Calculated properties

r2SCAN molecular dynamics run on p(2×2)-reconstructed Ge(100) slab (initially adsorbate-free, tilted dimers) with F added at a surface density of 12.5 nm⁻², recoil ejection of F from the surface, 1.28 nm² slab at 0 K, outermost F with 1 bond to substrate Ge, launched at 5.395 eV along the outward normal, single run finished: sphere-integrated magnetic moment on the F after 7.74 fs = 0.00 Bohr magnetons, sphere-integrated magnetic moment on the F after 17.82 fs = 0.00 Bohr magnetons, sphere-integrated magnetic moment on the F after 31.9 fs = 0.54 Bohr magnetons, sphere-integrated magnetic moment on the F after 47.17 fs = 0.60 Bohr magnetons, sphere-integrated magnetic moment on the F after 70.05 fs = 0.64 Bohr magnetons